## monoclinic Ga2O3, potassium incorporated on the gallium sublattice (K_Ga), octahedrally coordinated Ga site, q = -2
hybrid DFT (HSE06) results
minimum principal value of the onsite force-constant tensor Φ_ii of the potassium atom: 7.6 eV/Å²
middle eigenvalue of the on-site force-constant matrix of K: 12.1 eV/Å²
on-site IFC of K (stiffest axis): 13.5 eV/Å²